compound  symmetry  system  theory  result
C3H7PO2  #2  under 1 GPa  DD-PBE0  calculated min. direct gap 7.450 eV
C22H24Te4  #2  -  rVV10  minimum optical phonon frequency ω_min at the Γ point (imaginary modes negative) 12.18 cm-1